- a-Si4O5N2, one triplet O2 molecule, at one cell's bottleneck, in a ring of 7 Si, 2 N and 5 O atoms, centred 2.02 Å from the nearest atom of the undisturbed glass, closest contact O to N 2.32 Å: r2SCAN on r2SCAN+rVV10 geometries (remark: not checked against measurements; a learned potential made the glass; the search can miss sites where the gas takes an electron or reacts) overall permeation barrier along the optimal minimum-energy path (MEP) through the glass, referenced to the isolated gas species 2.32 eV, E_a for diffusion (highest transition state on the easiest route through the glass vs. the most stable site) 2.30 eV
- amorphous SiO2 with 4.1 OH per nm², reaction O-H* + RuCp2 → O-Ru(C5H5)* + CpH (RuCp2 = bis(cyclopentadienyl)ruthenium) at a full inhibitor layer of butylphosphonic acid (bound by BuPO3H2 + OH* → PC4H10O3* + H2O; 3.4 per nm²), 1.45 nm² cell: HSE06-D3(BJ)//r2SCAN+rVV10 (remark: not checked against measurements; a structure isn't fully relaxed; from a constrained structure, not a true saddle; one patch of a glass that a learned potential made; the slab has a lower form) transition-state energy relative to the separated reactants 6.37 eV, E_TS − E_IS, with the adsorbed state as initial state (IS) 7.17 eV, ΔE_TS, inhibited minus uninhibited surface, each at its best site 5.60 eV